| Compound | Case | Functional | Remark | E − EV of amorphous In3GaZn2O8 for the vertical +1 → +2 transition [eV] | Franck-Condon relaxation energy in charge state +2 after the vertical transition from +1 [eV] | Mass-weighted distortion ΔQ (+2/+1) [amu^½ Å] |
|---|---|---|---|---|---|---|
| interstitial Cu near the a-HfO2/a-In3GaZn2O8 interface | within the a-In3GaZn2O8 film, 0.5 Å away from interface no. 2, (4 O, 1 Zn)-coordinated at net charge +3, (2 O, 1 Zn)-coordinated at net charge +1 | HSE | one site in one model; one charge is only metastable; the glass itself may hold the carrier; includes a wider rearrangement of the stack; includes rebonding | 0.78 | 1.50 | 21.6 |